Calculated properties

monoclinic cadmium niobium oxide CdNb₂O₆ (space group C2/m, no. 12) by MS-PBEl (remark: doubtful) => CBM effective mass 1.91 m₀
orthorhombic F₃I₃Ti₂ (space group Amm2, no. 38) by r2SCAN+D3(BJ) (remark: doubtful) => CBM effective mass 4.56 m₀
monoclinic yttrium gallium iodide YGaI₄ (space group C2/m, no. 12), 2D sheet, 2-layer slab by DFT-LDA (remark: doubtful: the result may have an error that comes from the set-up or the analysis) => CBM effective mass 0.55 m₀
monoclinic ordered Na₀.₅Li₀.₅N₃ (space group P2/m, no. 10) by r²SCAN => CBM effective mass 1.21 m₀